First-principles data

Th2BiN2 (space group I4/mmm)
functional: PET-OMat-S (machine-learned potential)
remark: without LO-TO splitting
highest zone-center phonon frequency: 538 cm-1

PbGa2Te4, sheet
functional: PET-MAD-S 1.6 (machine-learned potential)
remark: without LO-TO splitting
highest zone-center phonon frequency: 181 cm-1

Ti$_2$Ag (space group I4/mmm), -1.5% [110] uniaxial strain
functional: DFT (LDA)
remark: without LO-TO splitting
highest zone-center phonon frequency: 300 cm-1

ScInGeS (space group P3m1)
functional: r²SCAN+rVV10
remark: without LO-TO splitting
highest zone-center phonon frequency: 289 cm-1